DFT results

Ru at the Σ7 twist grain boundary on the (111) plane of fcc Cu, one solute atom per 1.16 nm² by r²SCAN (remark: this method missed its lab check) -> solute segregation energy to the lowest-energy site from a substitutional site in bulk Cu (negative if bound) 0.02 eV
Pd segregated to the coincidence interface between Cu(111) and N-terminated wurtzite AlN(000-1), substituting for Cu 3.0 Å from the interface plane, one solute atom per 0.72 nm², matched at 13:9 surface cells, rotated by 13.9°, AlN strained by -2.2% and -2.2% by r²SCAN (remark: not checked against measurements; an idealized interface, with no sites tried inside the AlN; the cell's two interfaces act on each other across the thin layer) -> solute segregation energy, referenced to a substitutional site in bulk Cu (negative values favour segregation) 0.02 eV
Ru at the coincidence interface of Cu(111) with two sheets of 2H-MoS2, one solute atom per 1.04 nm², matched at 19:12 surface cells, rotated by 6.6°, MoS2 strained by -0.2% and -0.2% by rev-vdW-DF2 (remark: not checked against measurements; an idealized interface, with no sites tried inside the MoS2) -> solute segregation energy to the lowest-energy site from a substitutional site in bulk Cu (negative if bound) -0.29 eV
Hf at the coincidence interface of Cu(111) with Si-terminated 3C-SiC(111), one solute atom per 0.72 nm², matched at 13:9 surface cells, rotated by 13.9°, SiC strained by -1.4% and -1.4% by r²SCAN (remark: not checked against measurements; an idealized interface, with no sites tried inside the SiC) -> solute segregation energy to the lowest-energy site from a substitutional site in bulk Cu (negative if bound) -0.94 eV
Si at the Cu(111)/Ti(0001) coincidence interface, one solute atom per 0.66 nm², matched at 4:3 surface cells, rotated by 30°, Ti strained by -0.6% and -0.6% by r²SCAN (remark: not checked against measurements; an idealized interface, with no sites tried inside the Ti) -> solute segregation energy to the lowest-energy site from a substitutional site in bulk Cu (negative if bound) -0.41 eV
Mo at the Cu/TiN coincidence phase boundary with (111) planes facing each other and N-terminated TiN, one solute atom per 0.66 nm², matched at 4:3 surface cells, rotated by 30°, TiN strained by -2.4% and -2.4% by GGA-PBEsol (remark: not checked against measurements; an idealized interface, with no sites tried inside the TiN; the two sides sheared, so it depends on the coverage) -> solute segregation energy to the lowest-energy site from a substitutional site in bulk Cu (negative if bound) -1.89 eV
Ge at the Cu(111)/TaN(0001) coincidence interface with Ta-terminated WC-type TaN, one solute atom per 0.66 nm², matched at 4:3 surface cells, rotated by 30°, TaN strained by -0.6% and -0.6% by GGA-PBEsol (remark: not checked against measurements; an idealized interface, with no sites tried inside the TaN) -> solute segregation energy to the lowest-energy site from a substitutional site in bulk Cu (negative if bound) -0.38 eV
Li at the coincidence interface of Cu(111) with Ru(0001), one solute atom per 0.72 nm², matched at 13:12 surface cells, rotated by 16.1°, Ru strained by -2.7% and -2.7% by RPBE (remark: not checked against measurements; an idealized interface, with no sites tried inside the Ru) -> solute segregation energy to the lowest-energy site from a substitutional site in bulk Cu (negative if bound) -0.11 eV